At the MACE-MPA-0 (machine-learned potential) level, the Nb_{W} defect (next to 1 Ge and 9 Si) in orthorhombic W3MoGeSi7 (Imm2, #44) (1 in 9) shows a substitution energy of -0.43 eV. According to HISS, a (100) slab of tetragonal CsNaTe (P4/nmm, #129) (10.5 Å film) has a calculated smallest direct gap of 2.839 eV. According to PBE0, the V_{Ge} (q = 0) defect (6-fold site) in monoclinic CdZnGeO4 (Cm, #8) (28-atom cell) (remark: doubtful) has a calculated widest gap near the Fermi level of 1.916 eV. At the HSE level, a neutral Se vacancy in Ge6S3SeTe2 (Pm) (48-atom cell) shows a calculated widest gap near the Fermi level of 0.327 eV and a calculated gap between filled and empty levels of 0.327 eV. At the HSEsol level, a (110) slab of orthorhombic TiMoGe4 (F222, #22) (8.5 Å film) (remark: doubtful) shows a calculated band gap of 0.21 eV. According to HSE, the Pb_{Ga} defect (site 4 of 4) in rhombohedral Ga6AsSb5 (R3, #146) (1 in 12) has a calculated gap between filled and empty levels of 0.000 eV. At the r²SCAN level, the Bi_{Sb} defect in orthorhombic Y3SbO7 (Cmcm, #63) (1 in 4) shows a lattice constant a of 7.447 Å, a lattice constant b of 10.53 Å, a lattice constant c of 7.499 Å, a mean distance from the doped site to its 6 nearest neighbours of 2.076 Å and a change in volume per atom of 1.162 %. At the r²SCAN level, a (100) slab of tetragonal Hg5S2Te3 (I-4m2, #119) (4.4 Å film) (remark: doubtful: the cells may differ in a second way, such as a distortion that only some of them made, so their differences needn't come from the stated change) shows an ionization potential of 5.23 eV. At the LDA level, a film with its surfaces parallel to the (100) planes of Zr3Ga3Al (about 10 Å thick (on the ordered crystal's own axes), with In for the outermost Al) shows a density of states within about 0.2 eV of the Fermi level of 0.475 states/eV per atom. According to r²SCAN, the Ca_{Na} defect in triclinic Na2MgH4Se2O10 (P-1, #2) (1 in 4) has a net spin moment of the cell of 1 μB and a largest spin moment on one atom of 0.391 μB. At the HSE level, a (100) slab of orthorhombic ScAlTa2O8 (Cmmm, #65) (9.7 Å film) shows a mean distance to the nearest neighbour of 1.887 Å, a distance between the film's outermost nuclei of 8.974 Å and a shortest distance between two atoms of 1.744 Å. At the HSE level, a (010) slab of monoclinic Cd2HgZn2S5 (Cm, #8) (7.9 Å film) shows an ionization potential of 6.53 eV. According to WC, the (100) surface of BeZn3Se4 (I-42m) (5.5 Å film) has an electron affinity of 4.82 eV. According to HSE, NdAlGe2 (P-3m1) has a net magnetic moment of 0.98 μB per atom. According to HSE, a neutral Hf vacancy (site 3 of 3) in Hf3NbAl2C2 (P3m1) (32-atom cell) has a density of states within about 0.4 eV of the Fermi level of 0.390 states/eV per atom. According to r²SCAN, a (100) slab of tetragonal CoPtCu (I4mm, #107) (5.3 Å film) has a surface energy of 1.93 J/m². At the rVV10 level, the Bi_{Pt} defect (site 1 of 2) in trigonal VPt3S8 (P-3m1, #164) (1 in 9) (remark: doubtful) shows a net spin moment of the cell of 3.46 μB. At the GGA-PBEsol level, Na substituting for Ag in Ba2AgO3 (Immm) (1 in 5) shows a density of states within about 0.4 eV of the Fermi level of 0.108 states/eV per atom. According to BLYP, a (11-20) slab of trigonal PdAuSnBi (P3m1, #156) (4.3 Å film) (remark: doubtful: it includes the strain energy of another functional's geometry) has a surface energy of 0.39 J/m². At the MS1 level, MoAs2 (Cmc21) (remark: doubtful: it includes the strain energy of another functional's geometry) shows a formation energy of -0.24 eV per atom. According to r²SCAN, the v_{Ag} (q = 0) defect in tetragonal AgCu2VSe4 (P-42m, #111) (32-atom cell) has a mean outward shift of the defect site's first shell of neighbours of -0.145 Å and a largest shift of a host atom of 0.149 Å. According to HSE, a (11-20) slab of rhombohedral SnHgS2 (R-3m, #166) (3.6 Å film) has a calculated smallest direct gap of 2.746 eV. According to r²SCAN, the Se_{As} defect in chalcopyrite zinc tin arsenide (1 in 16) has a substitution energy of 0.20 eV. According to HSE, the W_{Hf} defect (4-fold site) in tetragonal Hf3NbCN2 (I4mm, #107) (1 in 15) (remark: doubtful: it includes the strain energy of another functional's geometry) has a substitution energy of 1.71 eV. At the r²SCAN level, the Fe_{Pt} defect in Cu3Au-type PtNi3 (1 in 8) shows a density of states within about 0.4 eV of the Fermi level of 1.018 states/eV per atom, a spin polarisation near the Fermi level of -67.90 %, a net spin moment of the cell of 24.6 μB and a largest spin moment on one atom of 3.232 μB. At the r²SCAN level, a (101) slab of tetragonal PtPd2Al (I4/mcm, #140) (4.4 Å film) shows a work function of 5.11 eV. According to PET-OMat-S (machine-learned potential), tetragonal Rb2Tl4TaNbSe8 (P-42m, #111) has a volume of 34.6 Å³ per atom. At the PET-OMat-S (machine-learned potential) level, tetragonal TiAu4 (I4/m, #87) shows a formation energy of -0.31 eV per atom. At the r²SCAN level, Zn substituting for Co in CoOsF6 (R-3) (1 in 4) (remark: doubtful: two programs disagree under PBEsol) shows a net spin moment of the cell of 17 μB. At the r²SCAN level, the (100) surface of PbCdZn2Se4 (I-4) (9.2 Å film) shows an electron affinity of 3.38 eV. According to r²SCAN, monoclinic Ti2V13W12 (Cm, #8) (far pair) (remark: doubtful) has an interaction energy of the pair (negative for attraction) of -0.176 eV. At the r²SCAN level, a (001) slab of orthorhombic Ti2MoGe2Si4 (C222, #21) (13.1 Å film) shows a mean distance to the nearest neighbour of 2.552 Å, a distance between the film's outermost nuclei of 11.04 Å and a shortest distance between two atoms of 2.499 Å.